{"compound": "tetragonal AlPt5Hf", "space_group": "P4/mmm", "system": "neutral native Al interstitial (Al_i), 28-atom supercell, referenced to the pure elements", "method": "DFT-r2SCAN", "E_f [eV]": -2.19}
{"compound": "hexagonal In6Pt4Ba", "space_group": "P-6m2", "system": "neutral vacant In site (Vac_In) (12-fold site), 33-atom supercell, referenced to the pure elements", "method": "DFT-PBEsol", "E_f [eV]": 1.80}
{"compound": "monoclinic Ga6Cu6Zr", "space_group": "C2/m", "system": "neutral vacant Ga site (Vac_Ga) (site 3 of 3), 26-atom supercell, referenced to the pure elements", "method": "MACE-MPA-0 (machine-learned potential)", "E_f [eV]": 1.48}
{"compound": "ScPd9Ag2", "space_group": "P4/mmm", "system": "neutral Ag-on-Pd antisite (site 1 of 4), 24-atom cell, from the pure elements", "method": "DFT-r2SCAN", "E_f [eV]": 0.54}
{"compound": "tetragonal VNb7", "space_group": "I4/mmm", "system": "neutral vacant vanadium site (Va_V), vanadium-rich, 32 atoms/cell", "method": "DFT-HSE06", "remark": "doubtful: it includes the strain energy of another functional's geometry", "E_f [eV]": 2.78}
{"compound": "orthorhombic Rh5Ba2Ge4", "space_group": "Fmmm", "system": "neutral Rh-on-Ge antisite (Rh_Ge), 33-atom supercell, referenced to the pure elements", "method": "DFT-HSE06", "remark": "doubtful: it includes the strain energy of another functional's geometry", "E_f [eV]": 2.03}
{"compound": "tetragonal AuRhHf4", "space_group": "P4/mmm", "system": "neutral vacant Hf site (Vac_Hf) (12-fold site), 24-atom supercell, referenced to the pure elements", "method": "PET-OMat-S (machine-learned potential)", "E_f [eV]": 3.12}
{"compound": "Al3GaN4", "space_group": "P3m1", "system": "neutral N vacancy (site 4 of 4), 32-atom cell, from the pure elements", "method": "SCAN", "remark": "doubtful: it includes the strain energy of another functional's geometry", "E_f [eV]": 6.53}
{"compound": "monoclinic Pd5Pt5Fe2", "space_group": "C2/m", "system": "neutral vacant Pd site (Vac_Pd) (next to 2 Fe, 4 Pd and 6 Pt), 36-atom supercell, referenced to the pure elements", "method": "PET-OMat-S (machine-learned potential)", "E_f [eV]": 1.16}
{"compound": "tetragonal PdPt3Zr2Si4", "space_group": "P-4m2", "system": "neutral native Zr interstitial (Zr_i), 40-atom supercell, referenced to the pure elements", "method": "DFT-HSE06", "remark": "doubtful: it includes the strain energy of another functional's geometry", "E_f [eV]": 4.21}
{"compound": "orthorhombic TiCa2O4", "space_group": "Fddd", "system": "neutral native Ca interstitial (Ca_i), 28-atom supercell, referenced to the pure elements", "method": "SCAN+rVV10", "remark": "doubtful: it includes the strain energy of another functional's geometry", "E_f [eV]": 2.90}
{"compound": "W2MoN3", "space_group": "P-6m2", "system": "neutral W-on-Mo antisite, 24-atom cell, from the pure elements", "method": "PET-MAD-S 1.6 (machine-learned potential)", "E_f [eV]": 0.58}
{"compound": "trigonal Zn8Zr3Sc", "space_group": "P3m1", "system": "neutral Zn-on-Zr antisite (Zn_Zr) (next to 3 Sc, 12 Zn and 1 Zr), 36-atom supercell, referenced to the pure elements", "method": "r2SCAN+D3(BJ)", "E_f [eV]": 0.26}
{"compound": "rhombohedral TaZr3C2N2", "space_group": "R-3m", "system": "neutral N-on-C antisite (N_C), 32-atom supercell, referenced to the pure elements", "method": "r2SCAN+SOC", "remark": "doubtful: it includes the strain energy of another functional's geometry", "E_f [eV]": -1.19}
{"compound": "NbW4Mo5", "space_group": "P4/mmm", "system": "neutral Nb vacancy, 40-atom cell, from the pure elements", "method": "r2SCAN+SOC", "remark": "doubtful: it includes the strain energy of another functional's geometry", "E_f [eV]": 4.47}
{"compound": "rhombohedral TaLa2KO6", "space_group": "R3", "system": "neutral vacant O site (Vac_O) (3-fold site), 30-atom supercell, referenced to the pure elements", "method": "DFT-PBEsol", "remark": "doubtful: the cells may differ in a second way, such as a distortion that only some of them made, so their differences needn't come from the stated change", "E_f [eV]": 6.26}
{"compound": "rhombohedral RuSr3NaO6", "space_group": "R-3c", "system": "neutral Cu at an interstitial site (Cu_i), 44-atom supercell, referenced to the pure elements", "method": "DFT-PBEsol", "remark": "not the ground state", "E_f [eV]": 2.42}
{"compound": "silicon(II) sulfide", "system": "neutral S-on-Si antisite (S_Si) in a sheet, silicon-rich, 48 atoms/cell", "method": "DFT (LDA)", "remark": "doubtful: it includes the strain energy of another functional's geometry", "E_f [eV]": 3.20}
{"compound": "VO", "space_group": "P4/nmm", "system": "neutral H interstitial, 32-atom cell, O-rich", "method": "r2SCAN+D3(BJ)-ATM", "remark": "doubtful: the cells may differ in a second way, such as a distortion that only some of them made, so their differences needn't come from the stated change", "E_f [eV]": 0.03}
{"compound": "Ti3Ir2NiInAl2", "space_group": "Amm2", "system": "neutral Ti vacancy (site 2 of 2), 27-atom cell, from the pure elements", "method": "DFT-r2SCAN", "E_f [eV]": 3.27}
{"compound": "Ti4AlSiC2", "space_group": "P-6m2", "system": "neutral Ti vacancy (site 1 of 2), 32-atom cell, from the pure elements", "method": "DFT-r2SCAN", "E_f [eV]": 5.26}
{"compound": "tetragonal Tl2SeBr6", "space_group": "I4/m", "system": "neutral vacant Se site (Vac_Se), 36-atom supercell, referenced to the pure elements", "method": "vdW-DF2", "remark": "doubtful: it includes the strain energy of another functional's geometry", "E_f [eV]": 2.89}
{"compound": "Ba2S", "space_group": "P4/nmm", "system": "neutral Ba interstitial, 24-atom cell, S-rich", "method": "DFT-HSE06", "remark": "doubtful: it includes the strain energy of another functional's geometry", "E_f [eV]": 4.48}
{"compound": "tetragonal InZr6Hf", "space_group": "P4/mmm", "system": "neutral vacant In site (Vac_In), 32-atom supercell, referenced to the pure elements", "method": "SevenNet-l3i5 (machine-learned potential)", "E_f [eV]": 2.26}